We ran the study of a defect (r²SCAN+rVV10, against HSE06's band edges, with one trapped carrier's self-interaction removed) on a boron-on-carbon substitution (B_C) in PtCOI2 (C2/c, no. 15) and found that its mid-gap defect formation energy in the most favourable chemical-potential limit is 2.59 eV.
We ran the study of a defect (r²SCAN+rVV10, against HSE06's band edges, with one trapped carrier's self-interaction removed) on an antimony-on-selenium substitution (Sb_Se) in SrSnSe2 (strontium tin selenide) (Fd-3m, no. 227) and found that its mid-gap defect formation energy in the most favourable chemical-potential limit is 0.97 eV.
When Na on Cd's site in CdI2 (Ibam) is calculated with the study of a defect (r²SCAN+rVV10, against HSE06's band edges), the mid-gap defect formation energy in the most favourable chemical-potential limit is 1.02 eV.
When hydrogen in an interstitial position (H_i) in Mg3SiTe (P6_3mc, no. 186) is calculated with the study of a defect (r²SCAN+rVV10, against HSE06's band edges), the mid-gap defect formation energy in the most favourable chemical-potential limit is 1.43 eV.
When hydrogen in an interstitial position (H_i) in TiBaSi3O9 (P-6c2, no. 188) is calculated with the study of a defect (r²SCAN, against HSE06's band edges, with one trapped carrier's self-interaction removed), the mid-gap defect formation energy in the most favourable chemical-potential limit is 0.57 eV.
When a nitrogen-on-oxygen substitution (N_O) in Cu7GaAl6O14 (copper gallium aluminum oxide) (C2/m, no. 12) is calculated with the study of a defect (r²SCAN, against HSE06's band edges, with one trapped carrier's self-interaction removed), the mid-gap defect formation energy in the most favourable chemical-potential limit is 2.83 eV.
When chlorine in an interstitial position (Cl_i) in GaAl5O9 (gallium aluminum oxide) (P-3, no. 147) is calculated with the study of a defect (r²SCAN, against HSE06's band edges), the mid-gap defect formation energy in the most favourable chemical-potential limit is 10.74 eV and the interstitial incorporation energy of chlorine from its elemental phase, with the Fermi level at the centre of the band gap is 9.54 eV.
When lithium in an interstitial position (Li_i) in TiAlBiSrO6 (R3, no. 146) is calculated with the study of a defect (r²SCAN, against HSE06's band edges, with one trapped carrier's self-interaction removed), the mid-gap defect formation energy in the most favourable chemical-potential limit is 1.76 eV and the interstitial incorporation energy of lithium from its elemental phase, with the Fermi level at the centre of the band gap is -0.67 eV.
When hydrogen in an interstitial position (H_i) in Cs2CaSnI6 (cesium calcium tin iodide) (P2_1/c, no. 14) is calculated with the study of a defect (r²SCAN+rVV10, against HSE06's band edges), the mid-gap defect formation energy in the most favourable chemical-potential limit is 1.72 eV and the defect formation energy of interstitial hydrogen in the +1 charge state for EF at the top of the valence band is 1.55 eV.
When As on Se's site in K2Se (Pnma) is calculated with the study of a defect (r²SCAN, against HSE06's band edges), the mid-gap defect formation energy in the most favourable chemical-potential limit is 0.73 eV.
We ran the study of a defect (r²SCAN+rVV10, against HSE06's band edges) on interstitial H in 2H-MoTe2 (P63/mmc) and found that its mid-gap defect formation energy in the most favourable chemical-potential limit is 1.06 eV.
We ran the study of a defect (r²SCAN, against HSE06's band edges) on a chlorine-on-sulfur substitution (Cl_S) in Na2PbS2 (sodium lead sulfide) (P-3, no. 147) and found that its mid-gap defect formation energy in the most favourable chemical-potential limit is 0.16 eV.
We ran the study of a defect (r²SCAN+rVV10, against HSE06's band edges, with one trapped carrier's self-interaction removed) on Sb on Te's site in Cd3BeTe4 (P-43m) and found that its mid-gap defect formation energy in the most favourable chemical-potential limit is 0.45 eV.
We ran the study of a defect (r²SCAN+rVV10, against HSE06's band edges) on a silicon-on-phosphorus substitution (Si_P) in Al7P5Se3 (P3m1, no. 156) and found that its mid-gap defect formation energy in the most favourable chemical-potential limit is 0.99 eV.
We ran the study of a defect (r²SCAN, against HSE06's band edges) on a cadmium-on-silver substitution (Cd_Ag) in AgHF2 (P4/mbm, no. 127) and found that its mid-gap defect formation energy in the most favourable chemical-potential limit is 0.49 eV.
When sodium in an interstitial position (Na_i) in Be2SiO4 (I-42d, no. 122) is calculated with the study of a defect (r²SCAN, against HSE06's band edges, with one trapped carrier's self-interaction removed), the mid-gap defect formation energy in the most favourable chemical-potential limit is 4.64 eV and the interstitial incorporation energy of sodium from its elemental phase, with the Fermi level at the centre of the band gap is 3.54 eV.